homogeneous gas reaction in which IrH<sub>3</sub>F<sub>3</sub> and AlH<sub>3</sub> swap ligands to yield IrH<sub>4</sub>F<sub>2</sub> and AlH<sub>2</sub>F
functional: ωB97M-V//ωB97X-D3(BJ)
remark: not checked against measurements; a species has a lower, rearranged form; strong spin-orbit coupling is left out; a species is a high-lying quartet, not what would really form
reaction enthalpy at 298 K: -201.3 kJ/mol
Gibbs energy of reaction at 100 °C and 1 bar: -209.3 kJ/mol
Gibbs energy of reaction at 200 °C and 1 bar: -211.5 kJ/mol
Gibbs energy of reaction at 300 °C and 1 bar: -213.6 kJ/mol
Gibbs energy of reaction at 400 °C and 1 bar: -215.8 kJ/mol